First-principles data

| Crystal | Symmetry | Method | Result |
|---|---|---|---|
| InPO4 | No. 82 | GGA-PBEsol | shear modulus (Hill average) 8.54 GPa; Young's modulus (Hill average) 22.07 GPa; elastic constant C11 34.97 GPa; elastic constant C12 0.99 GPa; elastic constant C13 15.66 GPa |
| Zr3MoRh2 intermetallic | No. 123 | PET-OMat-S (machine-learned potential) | shear modulus (Hill average) 42.23 GPa; Young's modulus (Hill average) 116.0 GPa; elastic constant C11 208.8 GPa; elastic constant C12 150.0 GPa; elastic constant C13 103.0 GPa; elastic constant C33 250.5 GPa |
| Al4P2BiSb | No. 115 | GGA-PBEsol | shear modulus (Hill average) 33.45 GPa; Young's modulus (Hill average) 85.49 GPa; elastic constant C11 118.1 GPa; elastic constant C12 27.08 GPa; elastic constant C13 48.00 GPa |
| SnSi5 | I-4m2 | GGA-PBEsol | shear modulus (Hill average) 51.18 GPa; Young's modulus (Hill average) 127.0 GPa; elastic constant C11 158.3 GPa; elastic constant C12 30.93 GPa; elastic constant C13 55.54 GPa |